Crystal	Space group	Functional	Calculated VBM–CBM gap [eV]
In2Al3As4P	I-4m2	DFT-r2SCAN	1.5